DFT results

formula	symmetry	case	theory	remark	result
silica	Pmma	-	HSE06 hybrid DFT	-	cell length a 5.236 Å; b 7.497 Å; c-axis lattice parameter 8.087 Å
FeZnO3	R-3	In substituting for Zn, 1 in 8	r2SCAN meta-GGA	-	total magnetization of the cell 33 μB
HfNb2VC4	I4/mmm	(100) surface, 4.4 Å film	MACE-MPA-0 (machine-learned potential)	-	surface formation energy 1.79 J/m2
Sr2PtNiO6	R-3	(11-20) surface, 8.3 Å film	DFT-LDA	doubtful: it includes the strain energy of another functional's geometry	surface formation energy 1.47 J/m2
Bi3GaS3Te3	Pm	-	HSE06 hybrid DFT	-	computed bandgap 1.08 eV
Zr2ZnAl	-	(010)-oriented slab, about 8 Å thick (on the ordered crystal's own axes)	optB88-vdW	-	vacuum work function 2.97 eV
Fe2Rh8PtAuGa4	I4/mmm	-	r2SCAN meta-GGA	doubtful: it relaxed to a cell whose proportions differ from the given one's by over 8%	B0 215 GPa
SrAu2P	I-4m2	(100) surface, 8.7 Å film	SevenNet-0 (machine-learned potential)	-	surface formation energy 0.53 J/m2
Ti2TaMo3	P3m1	neutral titanium-on-tantalum antisite, 36-atom cell	DFT (PBEsol)	-	density of states within about 0.4 eV of the Fermi energy 1.063 states/eV per atom
ScNi4Ga	F-43m	neutral Ni vacancy, 24-atom cell	HSE06 hybrid DFT	-	density of states within about 0.4 eV of the Fermi energy 0.476 states/eV per atom
VNi5	Cmmm	(100) surface, 3.5 Å film	DFT (PBEsol)	-	vacuum work function 4.98 eV
In2Al2BAs5	R3m	-	r2SCAN meta-GGA	-	heat of formation -0.23 eV/atom
CuAu-type NbIr	-	arsenic dopant on an iridium site, 1 in 16	vdW-DF-C09	-	density of states within about 0.4 eV of the Fermi energy 0.772 states/eV per atom
Ag2CuIn4	C2/m	(110) surface, 12.2 Å film	BEEF-vdW	doubtful	density of states within about 0.2 eV of the Fermi energy 0.439 states/eV per atom
In5AlP4Sb2	P3m1	tin dopant on an antimony site (site 1 of 2), 1 in 6	DFT (PBEsol)	-	substitution energy 0.36 eV
AgInSe2	R-3m	Sr substituting for In, 1 in 7	DFT (PBEsol)	-	substitution energy -2.54 eV
Sc3Co2Ga	P4/mmm	neutral scandium-on-gallium antisite, 24-atom cell	r2SCAN meta-GGA	-	density of states within about 0.4 eV of the Fermi energy 0.534 states/eV per atom; spin polarization near EF 33.99 %; max. atomic spin moment ms 1.311 μB
TaNbRu6	I4/mmm	neutral Ta vacancy, 32-atom cell, from the pure elements	MS0	doubtful: it includes the strain energy of another functional's geometry	defect formation enthalpy ΔHf 5.13 eV
SrAuZnSi2	I-4m2	neutral vacant gold site, 25-atom cell, from the pure elements	PET-MAD-S 1.6 (machine-learned potential)	-	defect formation enthalpy ΔHf 1.31 eV
ordered CdSn0.5Ge0.5P2	I-4	(100) surface, 14.5 Å film	MS0	-	computed bandgap 1.18 eV
Rb2SiH5F	I4mm	(100) surface, 8.6 Å film	DFT-LDA	doubtful: it includes the strain energy of another functional's geometry	surface formation energy 0.25 J/m2
dizirconium silicide	I4/mcm	antimony dopant on a silicon site, 1 in 8	r2SCAN+SOC	-	density of states within about 0.4 eV of the Fermi energy 0.493 states/eV per atom
BaCa2P2	P-3m1	neutral vacant calcium site, 45-atom cell	HSEsol	-	computed maximum gap around the Fermi energy 1.442 eV; total magnetization of the cell 2 μB; max. atomic spin moment ms 0.224 μB
Y2FeZnC	P4/mmm	neutral vacant carbon site, 30-atom cell	PBEsol+DMFT	-	largest paramagnetic-state d-shell local moment at long times 0.821 μB; largest unscreened (instantaneous) d-shell local moment 1.984 μB
HfTi2GeO8	Immm	(001) surface, 9.8 Å film	HISS	-	ionisation energy 8.78 eV
TiNi9Zn2	P4/mmm	neutral Ni vacancy (site 3 of 4), 48-atom cell	r2SCAN meta-GGA	-	mean outward relaxation of the nearest neighbours around the defect -0.019 Å; displacement d_max of the most displaced host atom 0.054 Å
Hf2NiAg3	P4mm	(110) surface, 9.7 Å film	DFT-LDA	-	vacuum work function 4.68 eV
Ga4PBi3	P-43m	-	PBEsol+D3(BJ)	-	V/N 27.5 Å³/atom
lead sesquioxide	P2_1/c	(001) surface, 14.4 Å film	HSE06 hybrid DFT	-	computed bandgap 2.04 eV
Ba2Cu2HfS5	C2/m	(010) surface, 3.9 Å film	HISS	-	computed bandgap 3.28 eV
Mo3Co	Pm-3n	-	DFT (PBEsol)	-	density of states within about 0.4 eV of the Fermi energy 1.133 states/eV per atom; spin polarization near EF -15.07 %; max. atomic spin moment ms 0.923 μB
Rb2Cu2ZrS4	C2/m	(010) surface, 7.6 Å film	HSE06 hybrid DFT	-	computed minimum direct band gap 2.519 eV